{"compound": "a-InGaZnO4 cooled at a rate of 270 × 10¹² K/s", "system": "O atom (bonded to 2 In, 1 Ga and 1 Zn; 3.45 Å from the defect) at an O vacancy (charge +2; the missing O was bonded to 2 In and 2 Zn; nearest metals Zn at 1.6 Å, Zn at 1.9 Å, In at 2.5 Å, In at 2.6 Å and Ga at 3.0 Å)", "method": "LAK on r2SCAN geometries", "remark": "such values missed their lab check; a learned potential made the glass; includes a lasting rearrangement of the glass", "quadrupole coupling C_Q of ¹⁷O [MHz]": 2.57}